We ran GGA-PBEsol on FePtNi (#107) and found that its formation energy per atom is -0.11 eV per atom.
We ran HSE06 on ordered Sc0.5Al0.5N (#38) and found that its formation energy per atom is -1.58 eV per atom.
We ran PET-OMAD-S (machine-learned potential) on ordered Sn0.7Si0.3 (#160) and found that its formation energy per atom is 0.10 eV per atom.
When TaCuRhZn (#119) is calculated with LDA (remark: doubtful: it relaxed to a cell whose proportions differ from the given one's by over 8%), the formation energy per atom is -0.19 eV per atom.
We ran r²SCAN on AlGaTe5 (#82) and found that its formation energy per atom is -0.35 eV per atom.
We ran SevenNet-0 (machine-learned potential) on ScTiMn4 (#216) and found that its formation energy per atom is -0.25 eV per atom.
When La3Y3Bi3TeSe2 (#8) is calculated with PET-MAD-S 1.6 (machine-learned potential), the formation energy per atom is -1.61 eV per atom.
We ran r²SCAN on Pt2Ni2CuRu3 (#69) and found that its formation energy per atom is 0.14 eV per atom.
When MgSc2O (R-3m) is calculated with GGA-PBEsol, the formation energy per atom is -1.55 eV per atom.
We ran GGA-PBEsol on SrGa2Bi (#123) and found that its formation energy per atom is -0.34 eV per atom.
We ran GGA-PBEsol on Ga6P5As (#115) and found that its formation energy per atom is -0.39 eV per atom.
When BaYPd2P2 (#164) is calculated with revTPSS, the formation energy per atom is -1.13 eV per atom.